First-principles data

When a free-standing 3.05 nm thick (110) film of Ag (Fm-3m) (21 atomic layers) is calculated with r²SCAN (remark: this method missed its lab check on elements' work functions), the Φ is 4.11 eV.